{"formula": "TiN (100), bare", "case": "Mo(CO)6 adsorbed on a full inhibitor layer of acetylacetone (enol) (bound by Hacac → C5H7O2* + ½ H2; 3.4 per nm²), less one molecule per cell,, at a gas pressure of 10 Pa, in a 1.78 nm² simulation cell", "xc": "transition-state theory on r2SCAN+rVV10", "remark": "not checked against measurements; with estimated vibrations", "log10 θ_mol,eq (fractional, non-reactive) at 250 °C": -9.3}
{"formula": "amorphous HfO₂ with 6.7 OH per 100 Å² of surface", "case": "tris(methylcyclopentadienyl)yttrium adsorbed on a full inhibitor layer of (dimethylamino)trimethylsilane (bound by SiMe3(NMe2) + H* → SiC3H9* + C2H7N; 2.5 per nm²), less one molecule per cell,, 1.19 nm² supercell", "xc": "transition-state theory on rev-vdW-DF2//r2SCAN+rVV10", "remark": "not checked against measurements; one patch of a glass that a learned potential made; with estimated vibrations", "molecular desorption activation energy from the local Arrhenius slope at 250 °C [eV]": 0.76, "150 °C rate constant for desorption as the intact molecule, as log10(k/s⁻¹)": 9.2, "250 °C rate constant for desorption as the intact molecule, as log10(k/s⁻¹)": 10.9, "350 °C rate constant for desorption as the intact molecule, as log10(k/s⁻¹)": 12.1}
{"formula": "clean Mo(110) surface", "case": "reaction MoCl5 → MoCl4* + Cl* at a full inhibitor layer of butyltrihydroxysilane (bound by Si(nBu)(OH)3 → SiC4H11O3* + ½ H2; 5.2 per nm²), less one molecule per cell,, 1.54 nm² supercell", "xc": "rev-vdW-DF2//r2SCAN+rVV10", "remark": "not checked against measurements; the reference layer relaxed to a lower form; the top is only an upper limit; the top may be a constrained point on the way into the layer", "energy of the transition state with respect to the separated reactants [eV]": -0.01}
{"formula": "bare CoSi2(111), ending in a Si-Co-Si trilayer", "case": "reaction C4H9S* → C4H9* + S* at a full inhibitor layer of butanethiol (bound by BuSH → C4H9S* + H*; 3.6 per nm²), 1.10 nm² cell", "xc": "transition-state theory on r2SCAN+rVV10", "remark": "this method missed its lab check on layers' densities and losses; the loss may only thin the layer; the products may lie far above their lowest places; with estimated vibrations", "log10(r_net / s⁻¹) per site at 150 °C, competing reactions neglected": -5.0, "log10(r_net / s⁻¹) per site at 250 °C, competing reactions neglected": -1.4, "log10(r_net / s⁻¹) per site at 350 °C, competing reactions neglected": 1.0, "log10(r_net / s⁻¹) per site at 450 °C, competing reactions neglected": 2.7}
{"formula": "amorphous SiO2 with 4.1 F per nm²", "case": "reaction F* + MoOCl4 → MoOFCl4* (bound by one of its O in the place of that F), 1.45 nm² cell, gas at 10 Pa", "xc": "transition-state theory on ωB97M-V//r2SCAN+rVV10", "remark": "r2SCAN+rVV10 missed its lab check on sticking probabilities; one patch of a glass that a learned potential made; the slab has a lower form; with estimated vibrations", "decadic logarithm of the rate coefficient in s⁻¹ for reaction out of the adsorbed state at 250 °C": -4.5}
{"formula": "clean Ru(0001) surface", "case": "reaction Ru(tmm)(CO)3 → C7H5O3Ru* + H* (by C-H scission; Ru(tmm)(CO)3 = tricarbonyl(trimethylenemethane)ruthenium) at a full inhibitor layer of (tert-butyl)(dimethylamino)dimethylsilane (bound by SiMe2(tBu)(NMe2) → SiC8H20N* + ½ H2; 1.9 per nm²), 1.57 nm² supercell", "xc": "r2SCAN+rVV10", "remark": "not checked against measurements; an unconfirmed saddle; the inhibitors move aside, over an unknown barrier", "energy of the transition state with respect to the separated reactants [eV]": 0.76, "activation energy from the adsorbed state [eV]": 1.38, "change in transition-state energy on inhibition, inhibited minus uninhibited, most favourable site on each surface [eV]": 4.39}
{"formula": "clean W(110) surface", "case": "H2 adsorbed on a full inhibitor layer of (dimethylamino)trimethylsilane (bound by SiMe3(NMe2) → SiC5H14N* + ½ H2; 2.0 per nm²), at a gas pressure of 10 Pa, in a 1.48 nm² simulation cell", "xc": "transition-state theory on r2SCAN+rVV10", "remark": "this method missed its lab check on layers' densities and losses", "log10 θ_mol,eq (fractional, non-reactive) at 250 °C": -6.9}
{"formula": "amorphous Al₂O₃ with 7.2 OH per 100 Å² of surface", "case": "bis(acetylacetonato)dioxomolybdenum adsorbed on a full inhibitor layer of bis(dimethylamino)dimethylsilane (bound by SiMe2(NMe2)2 + H* → SiC4H12N* + C2H7N; 1.8 per nm²), less one molecule per cell,, at a gas pressure of 10 Pa, in a 1.11 nm² simulation cell", "xc": "transition-state theory on optB88-vdW//r2SCAN+rVV10", "remark": "not checked against measurements; crowded by its periodic images; one patch of a glass that a learned potential made; the slab has a lower form; with estimated vibrations", "log10 θ_mol,eq (fractional, non-reactive) at 250 °C": 0.0}
{"formula": "amorphous Ta2O5 with 4.7 OH per nm²", "case": "bis(cyclopentadienyl)dihydridomolybdenum adsorbed, 1.27 nm² cell", "xc": "transition-state theory on optB88-vdW//r2SCAN+rVV10", "remark": "not checked against measurements; one patch of a glass that a learned potential made; the slab has a lower form", "molecular desorption activation energy from the local Arrhenius slope at 250 °C [eV]": 1.34, "150 °C rate constant for desorption as the intact molecule, as log10(k/s⁻¹)": 1.8, "250 °C rate constant for desorption as the intact molecule, as log10(k/s⁻¹)": 4.8, "350 °C rate constant for desorption as the intact molecule, as log10(k/s⁻¹)": 6.9, "450 °C rate constant for desorption as the intact molecule, as log10(k/s⁻¹)": 8.3}
{"formula": "wurtzite CoO(0001) with 5.7 bridging OH per nm² (a model of native cobalt oxide)", "case": "tetrakis(dimethylamido)hafnium adsorbed on a full inhibitor layer of butylphosphonic acid (bound by BuPO3H2 → PC4H10O3* + H*; 2.8 per nm²), 1.40 nm² supercell", "xc": "transition-state theory on HSE06-D3(BJ)//r2SCAN+rVV10", "remark": "not checked against measurements; with estimated vibrations", "molecular desorption activation energy from the local Arrhenius slope at 250 °C [eV]": 0.90, "150 °C rate constant for desorption as the intact molecule, as log10(k/s⁻¹)": 8.4, "250 °C rate constant for desorption as the intact molecule, as log10(k/s⁻¹)": 10.4, "350 °C rate constant for desorption as the intact molecule, as log10(k/s⁻¹)": 11.8}
{"formula": "clean TiSi₂(001) with the C54 structure", "case": "tetrakis(dimethylamido)hafnium adsorbed on a full inhibitor layer of ethanol (bound by EtOH → C2H5O* + H*; 5.1 per nm²), less one molecule per cell,, 1.57 nm² supercell", "xc": "optB88-vdW//r2SCAN+rVV10", "remark": "not checked against measurements; the slab has a lower form", "adsorption energy for molecular (undissociated) adsorption, negative if favorable [eV]": -1.05}
{"formula": "hydroxylated monoclinic ZrO2(-111), with 4.5 bridging OH per nm², carrying the product of O-H* + Mo(NtBu)2(NMe2)2 → O-Mo(NtBu)2(NMe2)* + HNMe2", "case": "H2 adsorbed, 1.33 nm² cell, gas at 10 Pa", "xc": "transition-state theory on HSE06-D3(BJ)//r2SCAN+rVV10", "remark": "not checked against measurements", "log10 θ_mol,eq (fractional, non-reactive) at 250 °C": -7.5}
{"formula": "OH-covered Cu₂O(100) (5.6 bridging OH per nm²), a model for native Cu oxide", "case": "reaction O-[C6H11]* + HfCl4 → O-HfCl3* + [C6H11]Cl at a full inhibitor layer of 3-hexyne (bound by hexyne + H* → C6H11*; 2.8 per nm²), 1.43 nm² supercell", "xc": "rev-vdW-DF2//r2SCAN+rVV10", "remark": "not checked against measurements; a higher saddle may lie on the way; an unconfirmed saddle", "energy of the transition state with respect to the separated reactants [eV]": 2.12, "activation energy from the adsorbed state [eV]": 2.95}
{"formula": "Mo native oxide, modeled as a-MoO₃ with 4.1 OH/nm²", "case": "tricarbonyl(trimethylenemethane)ruthenium adsorbed on a full inhibitor layer of ethanol (bound by EtOH + OH* → C2H5O* + H2O; 3.4 per nm²), 1.46 nm² supercell", "xc": "transition-state theory on optB88-vdW//r2SCAN+rVV10", "remark": "not checked against measurements; one patch of a glass that a learned potential made; with estimated vibrations", "molecular desorption activation energy from the local Arrhenius slope at 250 °C [eV]": 0.83, "150 °C rate constant for desorption as the intact molecule, as log10(k/s⁻¹)": 7.6, "250 °C rate constant for desorption as the intact molecule, as log10(k/s⁻¹)": 9.5, "350 °C rate constant for desorption as the intact molecule, as log10(k/s⁻¹)": 10.8}
{"formula": "clean Cu(111) surface", "case": "reaction C4H10O3P* → C4H10O2P* + O* at a full inhibitor layer of butylphosphonic acid (bound by BuPO3H2 → PC4H10O3* + ½ H2; 5.4 per nm²), 1.48 nm² supercell", "xc": "transition-state theory on r2SCAN+rVV10", "remark": "this method missed its lab check on layers' densities and losses; faster ways of decomposing weren't searched; other bonds change too; the product can fall back, so it assumes a further step that takes 1 s; the products may lie far above their lowest places; with estimated vibrations", "log10(r_net / s⁻¹) per site at 150 °C, competing reactions neglected": -23.6, "log10(r_net / s⁻¹) per site at 250 °C, competing reactions neglected": -19.2, "log10(r_net / s⁻¹) per site at 350 °C, competing reactions neglected": -16.1}
{"formula": "hydroxylated (0001) surface of hexagonal La₂O₃ with 10.0 OH groups per nm²", "case": "MoO2Cl2 adsorbed, 1.20 nm² supercell", "xc": "r2SCAN+rVV10", "remark": "includes a surface proton's move; the slab has a lower form; the surface has many forms, and lower ones may exist", "adsorption-induced change in cell dipole moment, positive with the positive end outward [e Å]": -1.08, "ΔZPE for adsorption [eV]": 0.09, "adsorption entropy from harmonic vibrational frequencies at 250 °C and 1 bar [J/(mol K)]": -208}